Simulation summary

* gaseous MgCpPh, name: (cyclopentadienyl)(phenyl)magnesium: ωB97M-V//ωB97X-D3(BJ) Mg 3s contribution to the orbital occupied by the extra electron at the optimized anion geometry 51 %, C 2p contribution to the orbital occupied by the extra electron at the optimized anion geometry 8 %, C 2s contribution to the orbital occupied by the extra electron at the optimized anion geometry 6 %, excess-electron orbital weight outside the occupied free-atom shells (relaxed anion) 34 %, r.m.s. radius of the attached electron's orbital in the geometry-optimised anion 2.9 angstrom
* gaseous MgPh2, name: diphenylmagnesium: ωB97M-V//ωB97X-D3(BJ) Mg 3s contribution to the orbital occupied by the extra electron at the optimized anion geometry 49 %, C 2p contribution to the orbital occupied by the extra electron at the optimized anion geometry 11 %, C 2s contribution to the orbital occupied by the extra electron at the optimized anion geometry 7 %, excess-electron orbital weight outside the occupied free-atom shells (relaxed anion) 33 %, r.m.s. radius of the attached electron's orbital in the geometry-optimised anion 2.6 angstrom